Calculated properties

Crystal & Space group & Case & Method & Remark & net magnetization [Bohr magnetons per atom] \\
\hline
MgCoAs & Pnma & (110)-oriented surface, 10.1 Å thick & PBEsol & - & 0.07 \\
VMnFeGa & F-43m & (110)-oriented surface, 8.0 Å thick & r2SCAN & doubtful & 1.01 \\
TiMnRhGe & F-43m & (110)-oriented surface, 8.4 Å thick & PBEsol+SOC & - & 0.30 \\
CrRuIrGa & - & (110)-cut slab, ~10 Å thick, outermost Cr replaced by Mn & PBEsol & - & 0.56 \\